Simulation summary

O2 adsorbate on the clean (110) surface of tungsten (0.88 intact molecules per nm²) was studied in vdW-DF2 (remark: at best metastable, as a reacted form is lower in r2SCAN+rVV10), where its shortest bond from adsorbate O to surface W equals 1.86 Å.
tBuCOOH adsorbed on bare monoclinic WO3(001) (0.92 intact molecules per nm²) was studied in r²SCAN+rVV10, where its shortest bond from adsorbate O to surface W equals 2.20 Å, its shortest hydrogen bond (O-H···O, from the adsorbate's H to the acceptor) equals 1.60 Å, its largest change in C-O bond length on adsorption equals -0.056 Å, its largest change in O-H bond length on adsorption equals 0.033 Å and its largest change in C-C bond length on adsorption equals -0.011 Å.